Simulation summary

Calculations on SrFe2HfO6 in R32 with GGA-PBEsol yield a total magnetic moment per atom of 0.59 μB per atom. With GGA-PBEsol, we obtain for CaCdNi5Zn5 in P3m1 an a of 4.922 Å, a cell parameter along the c axis of 8.158 Å, a D_calc of 7.496 g/cm3 and a ⟨d_NN⟩ of 2.512 Å. Calculations on HT-lithium cobalt oxide with r²SCAN yield a theoretical bandgap energy of 1.88 eV. Calculations on WSSe in P-3m1 (-0.75% axial strain in the [11-20] direction) with optB88-vdW yield an E_strain of 0.671 meV/atom and a uniaxial normal stress (compression negative) of -1.493 GPa. Calculations on MnNiTi2O6 in R3 with GGA-PBEsol (remark: not the ground state) yield an a of 5.040 Å, a cell parameter along the c axis of 13.84 Å, a D_calc of 4.996 g/cm3 and a ⟨d_NN⟩ of 1.914 Å. Calculations on Ag3Cu2NiSn2 in Amm2 with GGA-PBEsol yield a mean atomic volume of 15.9 Å³ per atom. Calculations on Ni2CuAg in Amm2 with GGA-PBEsol yield a D_calc of 9.865 g/cm3, a ⟨d_NN⟩ of 2.491 Å, an a of 4.212 Å, a lattice constant b of 5.200 Å, a cell parameter along the c axis of 8.879 Å and an average distance from the Ag site to its 12 nearest neighbors of 2.599 Å. With GGA-PBEsol, we obtain for Hf4CN2 in Cmme (under 2.5 GPa) a mean atomic volume of 13.1 Å³ per atom. Calculations on AgLiSe in P4/mmm with GGA-PBEsol (remark: without LO-TO splitting) yield a highest-frequency Γ mode without LO–TO splitting of 282 cm-1. Calculations on WCrO4 in P-42_1m ((110) plane strained biaxially by +1.5%) with PET-OMat-S (machine-learned potential) (remark: doubtful: it relaxed to a cell whose proportions differ from the given one's by over 8%) yield an E_strain of 7.820 meV/atom and an avg. in-plane stress (+ = tension) of 7.185 GPa. With GGA-PBEsol, we obtain for a sheet of ScSbSeTe2 a formation energy from the elements of -0.71 eV atom⁻¹. Calculations on gallium selenide in P6_3/mmc (optimized from the NiAs prototype) with DFT-LDA yield an average DOS within approximately ±0.2 eV of the Fermi level of 0.277 states/eV per atom, a mean Fermi velocity ⟨v_F⟩ of 8.532 10⁵ m/s and a ΔE (vs. P-6m2 phase) of 154.1 meV/atom.